First-principles data

Calculations on K2SrCu3F12 in R-3m with DFT-r2SCAN yield an electronic DOS at the Fermi energy of 0.22 per eV per atom.
Calculations on Sc2Ru5GaSi2 in P4/mbm with DFT-r2SCAN yield an electronic DOS at the Fermi energy of 0.63 per eV per atom.
Calculations on Gd3Mg3InGa2 in P-62m with DFT-r2SCAN yield an electronic DOS at the Fermi energy of 0.12 per eV per atom.
With DFT-r2SCAN, we obtain for La3MgIn in C2/m an electronic DOS at the Fermi energy of 0.75 per eV per atom.
With DFT-r2SCAN, we obtain for Rh4GeSb3 in Pm an electronic DOS at the Fermi energy of 0.38 per eV per atom.
With DFT-r2SCAN, we obtain for Ni3Zn2Al in P-3m1 an electronic DOS at the Fermi energy of 0.54 per eV per atom.
Calculations on Gd2Co2Hg in Cmmm with DFT-r2SCAN yield an electronic DOS at the Fermi energy of 0.69 per eV per atom.
Calculations on Ag7SnSe6 in R3 with DFT-r2SCAN yield an electronic DOS at the Fermi energy of 0.68 per eV per atom.
Calculations on SrPtAl in P4/nmm with DFT-r2SCAN yield an electronic DOS at the Fermi energy of 0.60 per eV per atom.
With DFT-r2SCAN, we obtain for LaNi in Pnma an electronic DOS at the Fermi energy of 0.76 per eV per atom.
With DFT-r2SCAN, we obtain for Sc4NiCu2Zn in R-3m an electronic DOS at the Fermi energy of 0.56 per eV per atom.
With DFT-r2SCAN, we obtain for EuPdAl4Si2 in P4/mmm an electronic DOS at the Fermi energy of 0.24 per eV per atom.
With DFT-r2SCAN, we obtain for Ta3Nb4Mn in P4/mmm an electronic DOS at the Fermi energy of 1.17 per eV per atom.
Calculations on MgPt2In3 in Pmc21 with DFT-r2SCAN yield an electronic DOS at the Fermi energy of 0.25 per eV per atom.
With DFT-r2SCAN, we obtain for Y2Ge9 in Pmmn an electronic DOS at the Fermi energy of 0.28 per eV per atom.
With DFT-r2SCAN, we obtain for Ni2PdSe4 in P-1 an electronic DOS at the Fermi energy of 0.54 per eV per atom.
Calculations on ZrCoSn in F-43m with DFT-r2SCAN yield an electronic DOS at the Fermi energy of 1.01 per eV per atom.
Calculations on Ti2Pt9Al in P4/mmm with DFT-r2SCAN yield an electronic DOS at the Fermi energy of 0.35 per eV per atom.
Calculations on AsTeSe4 in C2/m with r²SCAN+rVV10 yield an electronic DOS at the Fermi energy of 0.45 per eV per atom.
With r²SCAN+rVV10, we obtain for BaSn2P2 in R-3m an electronic DOS at the Fermi energy of 0.014 per eV per atom.
With DFT-r2SCAN, we obtain for BaAu2GaGe in I-4m2 an electronic DOS at the Fermi energy of 0.44 per eV per atom.
Calculations on Ni3Pd3Se8 in R-3m with DFT-r2SCAN yield an electronic DOS at the Fermi energy of 0.54 per eV per atom.
Calculations on ScGeSe in P4/nmm with DFT-r2SCAN yield an electronic DOS at the Fermi energy of 0.35 per eV per atom.
Calculations on CaYbC2Br in P-1 with DFT-r2SCAN yield an electronic DOS at the Fermi energy of 0.47 per eV per atom.